{"compound": "Zr2O", "system": "(010) film, about 8 Å thick, with Hf for the outermost Zr", "method": "HISS", "remark": "doubtful: this k-mesh is coarse for a metal", "work function Φ [eV]": 3.90}
{"compound": "HfTiMoNi", "system": "(110) film, about 9 Å thick", "method": "PBEsol", "work function Φ [eV]": 4.41}
{"compound": "tetragonal Sn2Cu2Pr(100) slab", "space_group": "P4/nmm", "system": "4.4 Å thick film", "method": "PBEsol+SOC", "work function Φ [eV]": 4.21}
{"compound": "tetragonal PtTa(110) slab", "space_group": "P4/nmm", "system": "9.4 Å thick film", "method": "HSE12s", "work function Φ [eV]": 4.77}